* CrAsSe in P2_13: r²SCAN+SOC spin contribution to the magnetization 0.61 T
* CuMnTi6 in I4/mmm: r²SCAN N(E_F) 0.83 per eV per atom
* V3S5 in P-1: r²SCAN calculated full band gap of the gapped spin channel 0.76 eV
* Pd5RhFe2 in Pbam: r²SCAN plasma frequency ω_p 5.13 eV, √⟨v_F²⟩ 5.15 ×10⁵ m/s, bulk resistivity × electron mean free path 12.2 ×10⁻¹⁶ Ω m², smallest principal plasma frequency 5.07 eV, ω_p,max 5.23 eV, figure of merit ρλ along the optimal transport axis 11.6 ×10⁻¹⁶ Ω m²
* CaAuAl6 in P4/mmm: r²SCAN gold 5d occupation number per atom 9.5, band center ε_5d − E_F of occupied Au states -6.54 eV, aluminum 3p occupation number per atom 2.4, band center ε_3p − E_F of occupied Al states -3.47 eV
* Mg14ZrV in Amm2: r²SCAN atomic volume 22.0 Å³/atom
* BiHfSbO6 in P-31c: r²SCAN C11 280 GPa, C12 133 GPa, C13 98.8 GPa, C33 154 GPa, C44 71.3 GPa, C15 18.1 GPa
* TcMnCa2N4 in Pmmn: r²SCAN m*_DOS (electrons) 1.2 mₑ, electron effective density of states (Nc) at 300 K 3.4e+19 per cm³, energy separation to the next conduction band of the same spin 0.41 eV, effective mass of holes 1.9 mₑ, density of states effective mass of holes 3.7 mₑ, effective density of states for holes at T = 300 K 1.8e+20 per cm³